Simulation summary

1. MgHg$_2$ZnS$_4$ (space group R3m, #160): GGA-PBEsol directional harmonic mean hole mass ⟨1/m$_h$*⟩⁻¹ 0.210 m₀, arithmetic mean of the Voigt and Reuss shear moduli 18.48 GPa, E$_{Hill}$ 50.47 GPa, c$_{11}$ 90.99 GPa, c$_{12}$ 48.47 GPa
2. LuScAl$_2$O$_6$ (space group R3, #146): WC (remark: doubtful) directional harmonic mean hole mass ⟨1/m$_h$*⟩⁻¹ 0.985 m₀
3. TaS2H (space group R3m): rev-vdW-DF2 directional harmonic mean hole mass ⟨1/m$_h$*⟩⁻¹ 0.902 m₀, arithmetic mean of the Voigt and Reuss shear moduli 37.12 GPa, E$_{Hill}$ 91.76 GPa, c$_{11}$ 239.9 GPa, c$_{12}$ 71.22 GPa
4. MgBePb$_2$P$_4$ (space group I$\bar{4}$, #82): r²SCAN directional harmonic mean hole mass ⟨1/m$_h$*⟩⁻¹ 0.171 m₀